DFT results

At the MACE-MPA-0 (machine-learned potential) level, In3Ga2P5 (I-4m2, No. 119) shows a C44 of 44.23 GPa, a Poisson's ratio (Voigt–Reuss–Hill average) of 0.296, a calculated Vickers hardness (empirical relation) of 5.197 GPa, an isotropic aggregate VP of 5.218 km/s, an isotropic aggregate VS of 2.810 km/s and a ΘD (elastic) of 322.3 K.

According to r2SCAN, Pb4ZnS4Te (I4/m) has an average volume per atom of 26.3 Å3/atom.